| crystal | space group | functional | result |
|---|---|---|---|
| C6H12MnN8O4 | #2 | r²SCAN+rVV10 | separation of the two highest valence bands in the VBM spin channel 0.20 eV |
| Ac2HgIO8 | #12 | r2SCAN | net magnetization 0.059 T; spin polarization at the Fermi level -93 % |
| BaSi2TeO8 | #12 | r2SCAN | Ba-site Vzz -13.1 ×10²¹ V/m²; η of the EFG at Ba 0.12; Ba quadrupolar coupling constant CQ (absolute value) 74.8 MHz; maximum barium nuclear quadrupole resonance (NQR) frequency 37.5 MHz; Si-site Vzz -4.81 ×10²¹ V/m²; η of the EFG at Si 0.07 |
| La3Co4Sn4 | #217 | r2SCAN | Co quadrupolar coupling constant CQ (absolute value) 24.6 MHz; maximum cobalt nuclear quadrupole resonance (NQR) frequency 4.75 MHz; Sn-site Vzz -11.3 ×10²¹ V/m²; η of the EFG at Sn 0.06 |